Sr5S4Se in C2/m, (100) surface, 6.1 Å film
functional: DFT-LDA
ionization potential: 3.28 eV

Cd3S2Te in P3m1, trigonal, (11-20) surface, 4.3 Å thick
functional: r2SCAN+rVV10
ionization potential: 5.98 eV

GaNbO6Sr2 in I4/m, tetragonal, (100) surface, 8.3 Å thick
functional: DFT (PBEsol)
ionization potential: 5.86 eV

GdTe2 (gadolinium ditelluride) in P4/nmm, tetragonal, (100) surface, 8.8 Å thick
functional: PBEsol+SOC
ionization potential: 4.92 eV

Cl6GeScTl, (11-20)-oriented film, thickness: approx. 10 Å, indexing: ordered cell
functional: HSE06 hybrid DFT
ionization potential: 7.17 eV

NaPRb2 in P63/mmc, hexagonal, (10-10) surface, 9.1 Å thick
functional: BLYP
ionization potential: 1.13 eV

CdS2Sn in P63mc, hexagonal, (11-20) surface, 10.2 Å thick
functional: r2SCAN meta-GGA
ionization potential: 5.53 eV

PtSSe in R-3m, rhombohedral, ultrathin sheet, 4 layers thick
functional: MS1
ionization potential: 5.67 eV

Al3Ga2N5 in C2/m, monoclinic, (010) surface, 8.2 Å thick
functional: DFT (PBEsol)
ionization potential: 4.88 eV

Mg3SSe2 in Immm, orthorhombic, (100) surface, 5.7 Å thick
functional: HSEsol
ionization potential: 5.17 eV

AgCl6CsTe in P312, trigonal, (11-20) surface, 3.5 Å thick
functional: DFT (PBEsol)
ionization potential: 5.90 eV

vacancy-ordered double perovskite rubidium hexabromopalladate, (110) surface, 10.9 Å thick
functional: r2SCAN+D3(BJ)-ATM
ionization potential: 6.63 eV

SSe3Sn2 in Pmn21, orthorhombic, ultrathin sheet, 2 layers thick
functional: DFT-LDA
remark: doubtful
ionization potential: 5.97 eV

AsCaLi, (001)-oriented film, roughly 8 Å in thickness, outermost Ca sites occupied by Sr
functional: DFT (PBEsol)
ionization potential: 2.17 eV

SiBiTe3, neutral Te vacancy in a sheet, 30-atom cell
functional: DFT (PBEsol)
remark: doubtful
ionization potential: 5.18 eV

CuS3ScSn in Cmc21, orthorhombic, (110) surface, 7.2 Å thick
functional: r2SCAN+SOC
ionization potential: 5.16 eV